Computed values

formula & space group & theory & result \\
\hline
orthorhombic GaCu$_{5}$Pt$_{6}$ & Immm & DFT (r2SCAN) & electron occupation of the 4p subshell per gallium atom 2.3; occupied Ga 4p band centre relative to E$_{F}$ -4.73 eV \\
triclinic UAgLi$_{2}$Cl$_{8}$ & P$\bar{1}$ & r²SCAN+U & electron occupation of the 4d subshell per silver atom 9.9; occupied Ag 4d band center relative to the valence band maximum -1.68 eV; electron occupation of the 6d subshell per uranium atom 2.4; electron occupation of the 5f subshell per uranium atom 2.6; occupied U 5f band center relative to the valence band maximum -2.12 eV; electron occupation of the 3p subshell per chlorine atom 5.4 \\
monoclinic C$_{18}$H$_{14}$F$_{4}$I$_{2}$N$_{4}$ & C2/m & r²SCAN+rVV10 & electron occupation of the 5p subshell per iodine atom 4.8; occupied I 5p band center relative to the valence band maximum -1.89 eV; electron occupation of the 2p subshell per fluorine atom 5.2; occupied F 2p band center relative to the valence band maximum -6.84 eV \\
CsAg2MnCl6 & P-1 & r²SCAN+U+rVV10 & electron occupation of the 3p subshell per chlorine atom 5.6; occupied Cl 3p band centre relative to E$_{F}$ -2.72 eV \\
monoclinic Au$_{2}$SbSe & Cm & DFT (r2SCAN) & electron occupation of the 5d subshell per gold atom 9.6; occupied Au 5d band centre relative to E$_{F}$ -4.08 eV; electron occupation of the 5s subshell per antimony atom 1.9; occupied Sb 5s band centre relative to E$_{F}$ -8.80 eV; electron occupation of the 5p subshell per antimony atom 3.1; occupied Sb 5p band centre relative to E$_{F}$ -3.10 eV \\
hexagonal Ru$_{3}$Cr & P6$_{3}$/mmc & DFT (r2SCAN) & electron occupation of the 3d subshell per chromium atom 4.9; occupied Cr 3d band centre relative to E$_{F}$ -2.13 eV; electron occupation of the 4d subshell per ruthenium atom 7.2; occupied Ru 4d band centre relative to E$_{F}$ -2.91 eV \\
tetragonal AuCu$_{12}$Pt$_{3}$ & P4/mmm & DFT (r2SCAN) & electron occupation of the 5d subshell per platinum atom 9.3; occupied Pt 5d band centre relative to E$_{F}$ -3.16 eV; electron occupation of the 3d subshell per copper atom 9.8; occupied Cu 3d band centre relative to E$_{F}$ -2.53 eV; electron occupation of the 5d subshell per gold atom 9.7; occupied Au 5d band centre relative to E$_{F}$ -5.16 eV \\
LiBa4Pa3S12 & Im-3m & r²SCAN+rVV10 & electron occupation of the 5p subshell per barium atom 6.0; occupied Ba 5p band center relative to the valence band maximum -13.10 eV; electron occupation of the 6d subshell per protactinium atom 3.0; electron occupation of the 5f subshell per protactinium atom 1.8; occupied Pa 5f band center relative to the valence band maximum -1.45 eV; electron occupation of the 3p subshell per sulfur atom 4.7 \\
Zn3(AsO4)2 & P21/c & DFT (r2SCAN) & electron occupation of the 2p subshell per oxygen atom 5.1; occupied O 2p band center relative to the valence band maximum -2.72 eV \\
tetragonal GaLa$_{2}$CaO & P4/mmm & DFT (r2SCAN) & electron occupation of the 4p subshell per gallium atom 2.5; occupied Ga 4p band centre relative to E$_{F}$ -1.39 eV; electron occupation of the 2p subshell per oxygen atom 4.9; occupied O 2p band centre relative to E$_{F}$ -5.69 eV \\
hexagonal Nb$_{3}$AsTe$_{3}$ & P6$_{3}$/m & DFT (r2SCAN) & electron occupation of the 5s subshell per tellurium atom 1.7; occupied Te 5s band centre relative to E$_{F}$ -11.85 eV; electron occupation of the 5p subshell per tellurium atom 4.1; occupied Te 5p band centre relative to E$_{F}$ -3.56 eV \\
monoclinic Ca$_{8}$Sr$_{4}$Ba & C2/m & DFT (r2SCAN) & electron occupation of the 5p subshell per barium atom 6.0; occupied Ba 5p band centre relative to E$_{F}$ -14.46 eV \\
cubic perovskite lead titanate & - & DFT (r2SCAN) & electron occupation of the 2p subshell per oxygen atom 4.9; occupied O 2p band center relative to the valence band maximum -2.68 eV \\
tetragonal BiLu$_{2}$O$_{2}$ & I4/mmm & DFT (r2SCAN) & electron occupation of the 6p subshell per bismuth atom 3.7; occupied Bi 6p band centre relative to E$_{F}$ -2.22 eV; electron occupation of the 2p subshell per oxygen atom 4.9; occupied O 2p band centre relative to E$_{F}$ -5.24 eV \\
tetragonal SnZn$_{2}$Ni$_{9}$ & P4/mmm & DFT (r2SCAN) & electron occupation of the 3d subshell per nickel atom 8.9; occupied Ni 3d band centre relative to E$_{F}$ -1.86 eV; electron occupation of the 3d subshell per zinc atom 10; occupied Zn 3d band centre relative to E$_{F}$ -7.21 eV; electron occupation of the 5s subshell per tin atom 1.5; occupied Sn 5s band centre relative to E$_{F}$ -8.64 eV \\
orthorhombic InCo$_{2}$Sc$_{6}$ & Immm & DFT (r2SCAN) & electron occupation of the 5p subshell per indium atom 3.0; occupied In 5p band centre relative to E$_{F}$ -1.87 eV \\
triclinic C$_{13}$H$_{15}$CdI$_{2}$N$_{5}$ & P$\bar{1}$ & r²SCAN+rVV10 & electron occupation of the 1s subshell per hydrogen atom 0.7; occupied H 1s band center relative to the valence band maximum -5.57 eV; electron occupation of the 5p subshell per iodine atom 5.6; occupied I 5p band center relative to the valence band maximum -0.65 eV \\
CrMn6SnN2 & P4/mmm & DFT (r2SCAN) & electron occupation of the 3d subshell per chromium atom 4.9; occupied Cr 3d band centre relative to E$_{F}$ -2.41 eV; electron occupation of the 3d subshell per manganese atom 5.6; occupied Mn 3d band centre relative to E$_{F}$ -3.24 eV; electron occupation of the 5s subshell per tin atom 1.6; occupied Sn 5s band centre relative to E$_{F}$ -8.52 eV \\
TlHgPuBr6 & P-31c & r²SCAN+U & electron occupation of the 5f subshell per plutonium atom 5.2; occupied Pu 5f band center relative to the valence band maximum -0.57 eV; electron occupation of the 4p subshell per bromine atom 5.4; occupied Br 4p band center relative to the valence band maximum -1.91 eV \\
Zr2RhAl & Amm2 & DFT (r2SCAN) & electron occupation of the 4d subshell per zirconium atom 3.0; occupied Zr 4d band centre relative to E$_{F}$ -2.06 eV; electron occupation of the 4d subshell per rhodium atom 8.3; occupied Rh 4d band centre relative to E$_{F}$ -3.03 eV; electron occupation of the 3p subshell per aluminum atom 2.3; occupied Al 3p band centre relative to E$_{F}$ -2.44 eV \\
BaSi2S5 & Fd-3m & r²SCAN+rVV10 & electron occupation of the 5p subshell per barium atom 6.0; occupied Ba 5p band center relative to the valence band maximum -11.94 eV; electron occupation of the 3p subshell per silicon atom 2.2; electron occupation of the 3p subshell per sulfur atom 4.8; occupied S 3p band center relative to the valence band maximum -2.03 eV \\
tetragonal InLa$_{6}$Sb & P4/mmm & DFT (r2SCAN) & electron occupation of the 5d subshell per lanthanum atom 2.3; occupied La 5d band centre relative to E$_{F}$ -1.20 eV; electron occupation of the 4f subshell per lanthanum atom 0.1; occupied La 4f band centre relative to E$_{F}$ -0.86 eV; electron occupation of the 5s subshell per indium atom 1.2; occupied In 5s band centre relative to E$_{F}$ -5.24 eV \\
Ba2Pt(OH)8 & Pbca & DFT (r2SCAN) & electron occupation of the 1s subshell per hydrogen atom 0.3; occupied H 1s band center relative to the valence band maximum -6.12 eV \\
Y3Rh2Sn3 & Cmcm & DFT (r2SCAN) & electron occupation of the 4d subshell per yttrium atom 2.0; occupied Y 4d band centre relative to E$_{F}$ -2.11 eV; electron occupation of the 4d subshell per rhodium atom 8.5; occupied Rh 4d band centre relative to E$_{F}$ -2.33 eV; electron occupation of the 5s subshell per tin atom 1.3; occupied Sn 5s band centre relative to E$_{F}$ -7.75 eV \\